First-principles data

r2SCAN+rVV10 gives lutetium and tantalum co-doped tetragonal-phase Hf0.5Zr0.5O2 (P42/nmc), at 3.12% and 3.12% of cation sites, respectively (stress-free, one quasi-random Hf15Zr15LuTaO64 cell) (remark: this method missed its lab check; functionals disagree widely) an average clamped static dielectric constant of 84.3, a lowest eigenvalue of the clamped static dielectric tensor of 18.1, a middle principal static relative permittivity at fixed strain of 106.6 and a largest eigenvalue of the static dielectric tensor at fixed strain of 128.3.